DFT results

## gas-phase reaction Hf(CH3O)(MeCp)2(CH3) + cyclo[CH2SiH2CH2SiH2] → Hf(CH2SiH2CH2SiH2OCH3)(MeCp)2(CH3), second reactant: a molecular model of a carbosilane ring of two Si; surface modeled: a low-k organosilicate
ωB97X-D3(BJ) results
Hirshfeld charge on Hf in the product: 0.53 e
q_Hirshfeld(Si) at the reaction site in the product: 0.38 e